Calculated properties

Within r2SCAN+rVV10, CsTcBr6 (C2/m) is found to have a total magnetic moment per atom of 0.3 Bohr magnetons per atom.

Within r2SCAN, GeNb3(PO4)6 (R3) is found to have a total magnetic moment per atom of 0.0 Bohr magnetons per atom.

Within r2SCAN+U, manganese metavanadate (C2/c) is found to have a total magnetic moment per atom of 0.6 Bohr magnetons per atom.

Within r2SCAN, AcRhPO (P4/nmm) is found to have a total magnetic moment per atom of 0.1 Bohr magnetons per atom.

Within r2SCAN, La5MgRe3O16 (P-1) is found to have a total magnetic moment per atom of 0.0 Bohr magnetons per atom.

Zr3SeCl7 (P3m1) was studied in r2SCAN+rVV10, where its total magnetic moment per atom equals 0.0 Bohr magnetons per atom.

RbBa(CO3)2 (C2/c) was studied in r2SCAN, where its total magnetic moment per atom equals 0.1 Bohr magnetons per atom.

YCo2Sn2 (P21/m) was studied in r2SCAN, where its total magnetic moment per atom equals 0.0 Bohr magnetons per atom.

Within r2SCAN+U, K2VW3O12 (C2/m) is found to have a total magnetic moment per atom of 0.0 Bohr magnetons per atom.

CuNiF4 (Cmmm) was studied in r2SCAN+U, where its total magnetic moment per atom equals 0.2 Bohr magnetons per atom.

Within r2SCAN+U, CsSr2NpO5 (Immm) is found to have a total magnetic moment per atom of 0.0 Bohr magnetons per atom.

Within r2SCAN, Cs5UO6 (C2/m) is found to have a total magnetic moment per atom of 0.1 Bohr magnetons per atom.